Calculated properties

When VTaCN (Pmm2, No. 25) (+1.5% uniaxial deformation along [100]) is calculated with r2SCAN, the lattice constant a is 2.809 Å, the lattice constant b is 2.903 Å, the lattice constant c is 9.936 Å, the density is 10.57 g/cm³, the mean distance to the nearest neighbour is 2.159 Å and the shortest distance from Ta to its first shell of neighbours is 2.188 Å.